Calculated properties

GGA-PBE predicts that Cu6InSn (P4/mmm) has a lattice constant a of 3.870 Å, a lattice constant c of 7.766 Å, a density of 8.775 g/cm³ and a mean distance to the nearest neighbour of 2.737 Å.